Simulation summary

1. In3Cu5O4 (P2, No. 3), (100)-oriented surface, slab thickness = 4.5 Å: PW91 E_vac − E_VBM 4.3 eV
2. PbSnS2 (Pmc21, No. 26), (110)-oriented surface, slab thickness = 8.9 Å: DFT (PBE) surface energy σ 0.2 J/m^2
3. VIr3 (I4/mmm, No. 139), (100)-oriented surface, slab thickness = 5.7 Å: DFT (PBEsol) electronic DOS in a window of about ±0.2 eV centered on the Fermi energy 1.329 states/eV per atom
4. HfTaC2 (P4/mmm, No. 123), neutral carbon vacancy (V_C) (next to 4 Hf and 2 Ta), 32-atom simulation cell, with respect to the elemental phases: DFT (PBEsol) defect formation enthalpy ΔHf 1.2 eV
5. FeNiB (Ima2, No. 46): DFT-LDA (remark: doubtful: it includes the strain energy of another functional's geometry) E_f -0.3 eV per atom
6. AlGaIn2O6 (R3, No. 146): DFT (PBE) K0 161 GPa
7. Si2CGe (R3m, No. 160): DFT (PBE) electronic DOS in a window of about ±0.4 eV centered on the Fermi energy 0.222 states/eV per atom
8. Sb2Te3 (Immm, No. 71), neutral antimony vacancy (V_Sb) (site 2 of 2), 30 atoms/cell: DFT-LDA electronic DOS in a window of about ±0.4 eV centered on the Fermi energy 0.548 states/eV per atom
9. GaBPAs (R3m, No. 160), neutral gallium-on-arsenic antisite (Ga_As), 28 atoms/cell: DFT (PBEsol) mean radial shift ⟨Δr⟩ of the defect's first neighbours (negative if inward) -0.051 Å, max. displacement of host atoms 0.296 Å
10. B1 HfC, (001)-oriented surface, slab thickness = 4.6 Å: DFT (PBE) (remark: doubtful) electronic DOS in a window of about ±0.2 eV centered on the Fermi energy 0.115 states/eV per atom
11. HfThSi2O8 (I-4m2), (100) surface, 10.3 Å film: DFT (r2SCAN) mean distance to the closest neighbouring atom 1.726 Å, extent of the slab's atomic coordinates along the surface normal 9.279 Å, shortest interatomic distance 1.596 Å
12. SnBiSbTe4 (R3m): SCAN (remark: doubtful: the gap is so narrow that the bands may be inverted) harmonic average of the effective mass of holes over crystal directions 0.053 m0
13. Cs2GeCS (P-6m2, No. 187), (11-20)-oriented surface, slab thickness = 7.1 Å: DFT (PBEsol) (remark: doubtful: the cells may differ in a second way, such as a distortion that only some of them made, so their differences needn't come from the stated change) electronic DOS in a window of about ±0.2 eV centered on the Fermi energy 0.847 states/eV per atom
14. Al2GaSb3 (Cc): PET-OMAD-S (machine-learned potential) E_f -0.1 eV per atom
15. CoAlO3 (R-3, No. 148), (0001)-oriented surface, slab thickness = 8.6 Å: DFT (PBE) (remark: doubtful: it includes the strain energy of another functional's geometry) surface energy σ 1.4 J/m^2
16. zinc-blende InSb, magnesium on the indium site (Mg_In), substitution level 1/16: DFT (PBE) calculated energy separation between the highest filled and lowest empty states 0.000 eV
17. Cs2KRbS6 (Cm, No. 8), (010)-oriented surface, slab thickness = 11.4 Å: DFT-LDA electron affinity 3.3 eV
18. IrRh2Al3 (P-3m1, No. 164): vdW-DF-cx (remark: doubtful: it includes the strain energy of another functional's geometry) E_mix (ref. IrAl and RhAl, both Pm-3m) -4.953 meV per atom
19. IrO2 (P42/mnm, No. 136), (001)-oriented surface, slab thickness = 7.9 Å: DFT (PBE) calculated band gap 0.0 eV [experimental value: bulk IrO2 (rutile, P42/mnm): band gap 0 eV (metallic, no gap)]
20. CdHg2SeTe2 (P3m1, No. 156), neutral mercury vacancy (V_Hg) (next to 1 Se and 3 Te), 24 atoms/cell: DFT (PBE) (remark: doubtful: the moment doesn't fit the electron count, so bands are partly filled on this k-mesh) calculated energy separation between the highest filled and lowest empty states 0.000 eV
21. layered LiCoO2, lead on the cobalt site (Pb_Co), 1-in-13 doping, with +2% equibiaxial strain parallel to (0001): DFT (PBE) energy of substitution 3.1 eV
22. In2GaN3 (Cmc21, No. 36), (100)-oriented surface, slab thickness = 10.4 Å: DFT-LDA E_vac − E_VBM 5.4 eV
23. pyrite-type RhTe2, phosphorus on the tellurium site (P_Te), substitution level 1/16: AM05 (remark: doubtful: it includes the strain energy of another functional's geometry) energy of substitution 0.1 eV
24. Mg2Pt3O8 (R-3m, No. 166), (0001)-oriented surface, slab thickness = 4.8 Å: DFT (PBE) electron affinity 2.9 eV
25. SnGe3 (P-4m2, No. 115), neutral germanium self-interstitial (Ge_i), supercell of 32 atoms, under germanium-rich conditions: DFT-LDA defect formation enthalpy ΔHf 3.1 eV
26. CSi3 (P-4m2), neutral Si vacancy (next to 2 C), 32-atom cell, Si-rich: DFT (PBEsol) defect formation enthalpy ΔHf 0.8 eV
27. InAlNSb (P3m1, No. 156): DFT (PBE) (remark: doubtful) average vF 4.031 10⁵ m/s
28. Cs3CoF6 (Fm-3m, No. 225), (110)-oriented surface, slab thickness = 6.8 Å: DFT (PBE) (remark: not the ground state) electron affinity 4.1 eV
29. ScInAlN3 (P3m1, No. 156): revPBE (remark: doubtful: it includes the strain energy of another functional's geometry) E_f -0.8 eV per atom
30. Ni4GeSi3 (R3, No. 146), palladium on the nickel site (Pd_Ni) (next to 1 Ge, 6 Ni and 6 Si), 25% Pd doping: rSCAN electronic DOS in a window of about ±0.4 eV centered on the Fermi energy 0.365 states/eV per atom
31. PdS2 (Pbca, No. 61), gold on the palladium site (Au_Pd), substitution level 1/8: DFT-LDA (remark: doubtful: it includes the strain energy of another functional's geometry) energy of substitution 1.5 eV
32. Rh (Fm-3m), neutral Rh vacancy, 27-atom cell, from the pure elements: DFT (r2SCAN) defect formation enthalpy ΔHf 2.2 eV [experimental value: Rh (Fm-3m): vacancy formation energy 1.9 eV (from non-linear high-temperature specific heat, modulation calorimetry)]